PBEsol0 predicts that Bi_S⁰ (next to 3 Bi, 2 In and 1 Sb) in a sheet of Bi₂InSbS₂Te₄ (20-site supercell) has a calculated occupied-unoccupied gap of 0.000 eV.
HSE06 predicts that Ag_Cd (site 2 of 3) in Mg₂ZnCd₃O₆ in Cm, no. 8 (on 1 of 6 sublattice sites) has a calculated occupied-unoccupied gap of 0.803 eV, a total spin moment per cell of 1 Bohr magnetons and a highest spin magnetic moment among all atomic sites of 0.353 Bohr magnetons.
PW91 predicts that B_C (next to 3 Si and 1 Ti) in TiSiC₂ in P3m1, no. 156 (25% B-doped) has a calculated occupied-unoccupied gap of 0.000 eV.
r2SCAN gives W substituting for Nb (site 4 of 4) in Nb6AsP5 in C2 (1 in 30) a calculated occupied-unoccupied gap of 0.000 eV.
RPBE predicts that TaNbP₂ in Imm2, no. 44 has a calculated occupied-unoccupied gap of 0.000 eV.
PBE predicts that a neutral As vacancy (next to 1 Al and 3 Ga) in Ga7AlP2As6 in R3 (32-atom cell) has a calculated occupied-unoccupied gap of 0.000 eV.
RPBE predicts that Na₂Pt in Cmcm, no. 63 (at a (101̄0) biaxial strain of +1.5%) has a calculated occupied-unoccupied gap of 0.000 eV.
HSE06@PBE predicts that S_F (site 4 of 4) in GaAl₂F₉ in Cmmm, no. 65 (on 1 of 18 sublattice sites) has a calculated occupied-unoccupied gap of 2.119 eV, a total spin moment per cell of 1 Bohr magnetons and a highest spin magnetic moment among all atomic sites of 0.478 Bohr magnetons.
r2SCAN predicts that V_Pb⁰ (6-fold site) in shandite (Ni₃Pb₂S₂) (28-site supercell) has a calculated occupied-unoccupied gap of 0.000 eV.
r2SCAN gives Cd_Al in RuCuAl in F4̄3m, no. 216 (on 1 of 8 sublattice sites) a calculated occupied-unoccupied gap of 0.000 eV.
PBE predicts that V_H⁰ in Ca₂AsH in P4/mmm, no. 123 (32-site supercell) has a calculated occupied-unoccupied gap of 0.000 eV.
HSE06 predicts that V_As⁰ in Sr₂TlAsI₂ in P6̄m2, no. 187 (biaxially strained by +0.75% in the (0001) plane (ordered-cell indices), supercell of 24 atoms) has a calculated occupied-unoccupied gap of 0.200 eV and a highest spin magnetic moment among all atomic sites of 0.015 Bohr magnetons.
PBEsol predicts that P_S in PtS₂ in P3̄m1, no. 164 ((0001)-oriented, in-plane biaxial strain of -0.8%, 1 of 18 sites doped) has a calculated occupied-unoccupied gap of 0.000 eV.
optB88-vdW gives Fᵢ⁰ in hexagonal WSi₂ (27-site supercell) a calculated occupied-unoccupied gap of 0.000 eV.
HSE06 gives Cd substituting for Ga (site 1 of 4) in Ga4Al2N3P3 in P3m1 (1 in 12) (remark: doubtful: the step to a band edge, which was taken from another method's bands, may not hold here) a calculated occupied-unoccupied gap of 0.000 eV.
rVV10 gives Bi_Pt (next to 3 S and 3 Se) in Pt₃S₄Se₂ in P3̄m1, no. 164 (8.33% Bi-doped) a calculated occupied-unoccupied gap of 0.000 eV.
PBEsol+D3(BJ) predicts that Cl_S (site 2 of 6) in HgZnS₂ in P3m1, no. 156 (on 1 of 18 sublattice sites) has a calculated occupied-unoccupied gap of 0.000 eV.
LDA predicts that a neutral Ga-on-As antisite (next to 1 Al and 3 Ga) in Ga2AlAs3 in P3m1 (54-atom cell) has a calculated occupied-unoccupied gap of 0.000 eV.
PBEsol predicts that C substituting for P in Al2NP in R3m (1 in 7) (remark: doubtful: the moment doesn't fit the electron count, so bands are partly filled on this k-mesh) has a calculated occupied-unoccupied gap of 0.000 eV.
PBE gives N_S (6-fold site) in CsFeS₂ in Imm2, no. 44 (on 1 of 16 sublattice sites) a calculated occupied-unoccupied gap of 0.143 eV.
PBE gives SrHfSb₂Te₂ in Pmm2, no. 25 (at a (100) biaxial strain of -0.75%, indices referred to the ordered structure's axes) a calculated occupied-unoccupied gap of 0.000 eV.
HSEsol predicts that Mn_Sn in SnGe₇ in I4̄2m, no. 121 (on 1 of 4 sublattice sites) (remark: doubtful: the moment doesn't fit the electron count, so bands are partly filled on this k-mesh) has a calculated occupied-unoccupied gap of 0.000 eV, a total spin moment per cell of 3.75 Bohr magnetons and a highest spin magnetic moment among all atomic sites of 4.046 Bohr magnetons.
LDA predicts that Ta_Mo in MnMoO₄ in P2/c, no. 13 (on 1 of 4 sublattice sites) (remark: not the ground state; doubtful: the moment doesn't fit the electron count, so bands are partly filled on this k-mesh) has a calculated occupied-unoccupied gap of 0.000 eV.
PBE+D3(BJ) predicts that Cd_Ga (site 1 of 3) in InGa₃Se₃S in P3m1, no. 156 (8.33% Cd-doped) (remark: doubtful: the moment doesn't fit the electron count, so bands are partly filled on this k-mesh) has a calculated occupied-unoccupied gap of 0.000 eV.